SnMoS4 (Cm), +4.5% biaxial strain in the (100) plane, other dimensions held by rVV10 → lowest optical phonon at the zone centre (negative if imaginary) 60.30 cm⁻¹